Computed values

Formula  Symmetry  Case  Functional  ²⁷Al quadrupolar coupling constant [MHz]  ∫(ρ↑ − ρ↓) dV over the atom's Voronoi cell [electrons]
wurtzite aluminum nitride  -  complex formed by Sc at the Al position and the N self-interstitial (Sc_Al–N_i), charge +1, spin 1, about Cs symmetry, nucleus: Al with 4 N at 1.86 to 1.90 Å, 4.34 Å from the atom with the most spin, mean of 2 alike  PBEsol on HSE06 geometries  -3.06  0.005
α-Al2O3  R-3c  Hf on Al's site next to Y on Al's site, charge 0, spin 1/2, about C3 symmetry, nucleus: Al with 6 O at 1.84 to 2.01 Å, 3.53 Å from the atom with the most spin, mean of 3 alike  r2SCAN on HSE06 geometries  -3.78  0.001